Calculated properties

| formula | system | method | shortest Br–H distance between the molecule and an inhibitor (Br in the molecule, H in the inhibitor) [Å] | Δz of the precursor's Ti from the undisturbed layer's top heavy atom, positive above it [Å] | net Bader charge on the adsorbed molecule [e] |
|---|---|---|---|---|---|
| bare Cu(111) | TiBr4 adsorbed on a full inhibitor layer of aniline (bound by aniline → C6H6N* + ½ H2; 5.4 per nm²), 1.48 nm² cell | r²SCAN+rVV10 | 3.00 | 3.9 | -0.18 |